According to r2SCAN, Sc4Si3 (scandium silicide) (space group #220) has a bandwidth of hyperbolic dispersion of 0.00 eV, a metric chroma (C*) of 4, a L* colour parameter of 75, a colour coordinate a* of -1, a CIELAB b* of 4 and a solar absorptance αs (flat surface) of 47 %.